Computed values

Compound, Symmetry, Functional, Remark, Result
Tl5PaSe5, "C2/m, no. 12", r²SCAN+rVV10, -, V/N 32 A^3/atom
Cs2AgMnSe4, "Fddd, no. 70", r²SCAN+rVV10, -, DOS(EF) 0.091 per eV per atom
TiPd3Zn, "C2/m, no. 12", r2SCAN, -, energy above the hull (EAH) 73 meV/atom; atomization energy per atom 4.25 eV atom⁻¹; ρ_calc 9.80 g cm⁻³
Sc2AuSi2, "P4/mbm, no. 127", r2SCAN, -, "plasma energy 3.48 eV; RMS Fermi velocity 4.21 ×10⁵ m/s; resistivity–mean free path product (ρλ) 17.6 ×10⁻¹⁶ Ω m²; smallest intraband plasma frequency 3.33 eV; ωp,max 3.55 eV; figure of merit ρλ along the optimal transport axis 17.4 ×10⁻¹⁶ Ω m²"
Fr4Br3Cl, "Pm-3m, no. 221", HSE06, -, calculated band gap 5.1 eV
Hf2NiRh5, "Pbam, no. 55", r2SCAN, -, spectral width of the hyperbolic regime 0.00 eV; average interband dielectric loss factor ε″ over the 800–2500 nm band 44
Am2AtBr3, "P6_3mc, no. 186", r²SCAN+rVV10, -, on-site magnetic moment m_At -0.04 Bohr magnetons
MnNi5, "P-62m, no. 189", r2SCAN, "metallic, and in good metals electrons carry most of the heat", bulk/shear modulus ratio 2.41; longitudinal sound velocity 5.86 km s⁻¹; vt 3.03 km s⁻¹; mean sound velocity vm 3.39 km s⁻¹; θD 454 K; minimum phonon thermal conductivity 1.3 W m-1 K-1